Computed values

Calculations on Tl2TeCl6 (Fm-3m) with r2SCAN+rVV10 yield a ⟨q_Bader⟩(Tl) of 0.81 e, a ⟨q_Bader⟩(Te) of 1.83 e and a ⟨q_Bader⟩(Cl) of -0.57 e.